When the (11-20) surface of SrCd2Sb2 (P-3m1) (9.4 Å film) is calculated with GGA-PBEsol, the surface energy per unit area is 0.53 J/m^2.

We ran PET-OMAD-S (machine-learned potential) on Nb substituting for Mo in Li2HfMoO6 (R3) (1 in 4) and found that its ΔE_sub is -1.22 eV.

We ran r²SCAN on a neutral vacant In site (site 5 of 5) in In5As2Sb3 (Cm) (30 atoms per supercell, pure elements as reference) (remark: doubtful) and found that its defect formation energy is 2.92 eV.

When Rb2AgInBr6 (Fm-3m) is calculated with GGA-PBE, the formation energy is -1.25 eV/atom.